First-principles data

Fe₃Al₂Si₄ (Cmcm, no. 63), (130)-oriented surface, no spin by DFT-r2SCAN → work function 4.68 eV
Rh₃SnB (Pm3̄m, no. 221) by DFT-r2SCAN → formation energy -0.40 eV per atom